| formula | case | theory | remark | mean energy of the second-lowest majority-spin Mo d level in the conduction band (above the valence band edge) [eV] | bottom of the second-lowest majority-spin Mo d level in the conduction band (above the valence band edge) [eV] | top of the second-lowest majority-spin Mo d level in the conduction band (above the valence band edge) [eV] | filling of the second-lowest majority-spin Mo d level in the conduction band [%] | share on Mo of the second-lowest majority-spin Mo d level in the conduction band [%] |
|---|---|---|---|---|---|---|---|---|
| ZnO:Mo (P6_3mc, N_Mo = 5.9×10²⁰ cm⁻³, substitutional on 1.39% of the Zn sublattice) | periodic impurity array (q = 0), undoped r2SCAN latt. params., site sym. 3m, w/o SOC | r2SCAN | not checked against measurements | 3.78 | 3.55 | 4.10 | 0.0 | 37 |